Formula; Symmetry; Case; Functional; Frequency below which phonons contribute 50% of κ_L in 100 nm grains [cm-1]; Frequency below which phonons contribute 90% of κ_L in 100 nm grains [cm-1]
BiInS; C2/m; absolute temperature 600 K; r2SCAN+rVV10; 32; 89
Ba2PtSe; R-3m; absolute temperature 600 K; r2SCAN+rVV10; 41; 91
NiMnTeO6; P42nm; absolute temperature 300 K; r2SCAN+U; 125; 250
CuScTe2; R3m; absolute temperature 300 K; r2SCAN+rVV10; 52; 98